Calculated properties

DFT (r2SCAN) gives Ta3CoAl2N (Fd-3m) a magnitude of m_s(Co) with SOC of 0.89 Bohr magnetons.
r2SCAN shifted to the HSE06 gap + spin-orbit coupling predicts that RuBiSb (P21/c) has a n_∞ of 5.01, an electronic dielectric constant of 25.1, a n(589 nm) of 5.15, an optical birefringence (λ → ∞) of 1.117, an optical anisotropy Δn (589 nm) of 0.834 and a direct absorption edge (α = 1 μm⁻¹) of 0.76 eV.
DFT (r2SCAN) predicts that YRh (Cmcm) has a DOS at E_F of 0.18 per eV per atom.
DFT (r2SCAN) gives LaIr (P63/mmc) a mean La Bader volume of 22.0 Å^3 and a mean Ir Bader volume of 28.2 Å^3.
DFT (r2SCAN) predicts that Sr7HfN6 (Pbcn) has an E(VB) − E(VB−1) of 0.00 eV.
r2SCAN shifted to the HSE06 gap gives NaEr(PO4)F (C2/m) a n_∞ of 1.64, an electronic dielectric constant of 2.69, a n(589 nm) of 1.65, an optical birefringence (λ → ∞) of 0.022, an optical anisotropy Δn (589 nm) of 0.023 and an Abbe value of 77.
r2SCAN + spin-orbit coupling predicts that NaTiO(PO4) (Pna21) has a hole-band spin splitting of 0.00 meV and a spin-orbit-induced spin splitting in the conduction band of 0.00 meV.
DFT (r2SCAN) predicts that Ir3ZnB2 (Pmma) has a Drude plasma energy ħΩ_p of 4.79 eV, a root mean square (RMS) electron velocity on the Fermi surface of 6.03 ×10⁵ m/s, a ρ_0 × λ of 13.5 ×10⁻¹⁶ Ω m², a ħω_p,min of 3.49 eV, a largest principal plasma frequency of 5.65 eV and a resistivity scaling figure of merit ρλ for the best axis of 9.88 ×10⁻¹⁶ Ω m².
r2SCAN shifted to the HSE06 gap predicts that Cs3Te2OF10 (I4/mmm) has a n_∞ of 1.76, an electronic dielectric constant of 3.08, a n(589 nm) of 2.11, an optical birefringence (λ → ∞) of 0.440, an optical anisotropy Δn (589 nm) of 1.363 and a direct absorption edge (α = 1 μm⁻¹) of 1.22 eV.
r2SCAN+rVV10 predicts that C18H12N2S2 (C2) has an electron effective mass m* of 4.30 m_0.
DFT (r2SCAN) gives Ti2Ta4C3As3 (C2/c) a total DOS at the Fermi energy calculated with SOC of 0.22 per eV per atom.
r2SCAN+rVV10 predicts that Cs3TbAc2Se6 (C2/m) has a shortest Tb–Se distance of 2.93 angstrom, a shortest Ac–Se distance of 3.11 angstrom and a shortest Cs–Se distance of 3.58 angstrom.